{"formula": "V3Te2", "sg": "Fmmm, no. 69", "xc": "LDA", "density of states within about 0.4 eV of the Fermi level [states/eV per atom]": 0.753}
{"formula": "ZrTiPd2Cu2Al2", "sg": "P-4m2, no. 115", "xc": "optPBE-vdW", "density of states within about 0.4 eV of the Fermi level [states/eV per atom]": 0.462}
{"formula": "Pt3Bi4Te2", "sg": "P31m, no. 157", "case": "Br-for-Te substitution, 1 in every 6 substituted", "xc": "PBEsol", "density of states within about 0.4 eV of the Fermi level [states/eV per atom]": 0.451}
{"formula": "Y8GaSb3Te4", "sg": "R-3m", "case": "Pb substituting for Sb, 1 in 6", "xc": "r2SCAN+rVV10", "density of states within about 0.4 eV of the Fermi level [states/eV per atom]": 0.270}
{"formula": "La2PdCu3Zn4", "sg": "P-4m2, no. 115", "case": "Co-for-Cu substitution (5-fold site), 1 in every 12 substituted", "xc": "r²SCAN", "density of states within about 0.4 eV of the Fermi level [states/eV per atom]": 0.637}
{"formula": "HfPt3Se5Te3", "sg": "P3m1", "case": "S substituting for Te (site 2 of 3), 1 in 9", "xc": "HISS", "density of states within about 0.4 eV of the Fermi level [states/eV per atom]": 0.145}
{"formula": "Ca2Pt3NiSi4", "sg": "P-4m2, no. 115", "case": "neutral interstitial Si, supercell size: 30 atoms", "xc": "MS0", "density of states within about 0.4 eV of the Fermi level [states/eV per atom]": 0.387}
{"formula": "Cr2GaSe4", "sg": "Fd-3m, no. 227", "case": "neutral antisite Ga on the Se sublattice, supercell size: 28 atoms", "xc": "r²SCAN", "density of states within about 0.4 eV of the Fermi level [states/eV per atom]": 0.309, "spin polarisation near the Fermi level [%]": 53.36, "net spin moment of the cell [μB]": 28.18, "largest spin moment on one atom [μB]": 3.439}
{"formula": "Pd2Cu4Ag", "sg": "Cm, no. 8", "xc": "r²SCAN", "density of states within about 0.4 eV of the Fermi level [states/eV per atom]": 0.293, "energy of mixing from Pd2Ag5 and Pd2Cu5 in the C2/m structure [meV/atom]": 44.38}
{"formula": "Ti6Rh7Al16", "sg": "Fm-3m, no. 225", "case": "neutral Ti monovacancy, supercell size: 29 atoms", "xc": "HISS", "density of states within about 0.4 eV of the Fermi level [states/eV per atom]": 0.375}
{"formula": "YZnGa2", "sg": "P4/mmm, no. 123", "case": "neutral Zn monovacancy, supercell size: 32 atoms", "xc": "HSE06", "density of states within about 0.4 eV of the Fermi level [states/eV per atom]": 0.313}
{"formula": "TaNb4Ti2C7", "sg": "R-3m", "case": "N substituting for C (next to 6 Ti), 4.76% N", "xc": "HSE06", "density of states within about 0.4 eV of the Fermi level [states/eV per atom]": 0.259}
{"formula": "Pd2Te3", "sg": "P-3m1, no. 164", "case": "neutral Pd monovacancy (7-fold site), supercell size: 30 atoms", "xc": "HSE06", "density of states within about 0.4 eV of the Fermi level [states/eV per atom]": 0.437}
{"formula": "MgLa12In3", "sg": "P4/mmm, no. 123", "xc": "optB88-vdW", "density of states within about 0.4 eV of the Fermi level [states/eV per atom]": 1.370}
{"formula": "TaAl2", "sg": "Pnma", "case": "neutral Al vacancy (site 1 of 2), 24-atom cell", "xc": "PBEsol", "density of states within about 0.4 eV of the Fermi level [states/eV per atom]": 0.380}
{"formula": "In3GaP2Sb2", "sg": "Pm", "case": "Al substituting for In (site 1 of 3), 1 in 12", "xc": "PBEsol", "density of states within about 0.4 eV of the Fermi level [states/eV per atom]": 0.122}
{"formula": "IrGa4Al", "sg": "I4/mcm, no. 140", "case": "Ag-for-Ir substitution, 25% Ag substitution", "xc": "HSE06", "remark": "doubtful: the k-mesh, or the interpolation on it, may be too coarse", "density of states within about 0.4 eV of the Fermi level [states/eV per atom]": 0.292}
{"formula": "IrPt2CuAl8", "sg": "C222, no. 21", "case": "neutral antisite Al on the Pt sublattice (next to 8 Al and 2 Ir), supercell size: 36 atoms", "xc": "r²SCAN", "density of states within about 0.4 eV of the Fermi level [states/eV per atom]": 0.380}
{"formula": "Hf4AlC2Se", "sg": "P-6m2", "case": "neutral Se vacancy, 32-atom cell", "xc": "LDA", "density of states within about 0.4 eV of the Fermi level [states/eV per atom]": 0.299}
{"formula": "Nb2MoVS8", "sg": "P-6m2, no. 187", "xc": "r2SCAN+D3(BJ)-ATM", "density of states within about 0.4 eV of the Fermi level [states/eV per atom]": 0.278, "spin polarisation near the Fermi level [%]": -36.10, "largest spin moment on one atom [μB]": 1.014}
{"formula": "CoRh3Cu4Al8", "sg": "Imm2, no. 44", "xc": "TM", "density of states within about 0.4 eV of the Fermi level [states/eV per atom]": 0.133}
{"formula": "BaAg2CuF8", "sg": "I-4, no. 82", "case": "neutral Ag monovacancy (4-fold site), supercell size: 24 atoms", "xc": "LDA", "density of states within about 0.4 eV of the Fermi level [states/eV per atom]": 0.442, "net spin moment of the cell [μB]": 0.010, "largest spin moment on one atom [μB]": 0.001}
{"formula": "MnFeAl2", "sg": "I-4m2", "case": "Ge substituting for Al (site 2 of 2), 1 in 18", "xc": "TM", "density of states within about 0.4 eV of the Fermi level [states/eV per atom]": 0.616, "spin polarisation near the Fermi level [%]": -46.89, "net spin moment of the cell [μB]": 44.27, "largest spin moment on one atom [μB]": 2.770}
{"formula": "CrRh", "sg": "P4/mmm", "xc": "PBEsol", "density of states within about 0.4 eV of the Fermi level [states/eV per atom]": 1.090}